r2SCAN meta-GGA gives the (10$\bar{1}$) facet of Mn-Pd compound Mn$_{3}$Pd$_{7}$ [C2/m] a work function of 4.42 eV. r2SCAN meta-GGA gives the (11$\bar{2}$) facet of BaTi$_{6}$O$_{13}$ (barium titanium oxide) [P$\bar{1}$] a surface energy of 0.79 J/m2. G0W0@r2SCAN gives AgMgGaTe$_{3}$ (silver magnesium gallium telluride) [Cm] (start: r²SCAN) a least direct gap by G0W0 from r2SCAN of 1.31 eV and an excess of the least direct gap over the band gap by G0W0 from r2SCAN of 0.03 eV. DD-r2SCANH with spin-orbit coupling predicts that rutile GeO$_{2}$ [P4$_{2}$/mnm] has an excess of the least direct gap over the band gap by DD-r2SCANH of 0.00 eV.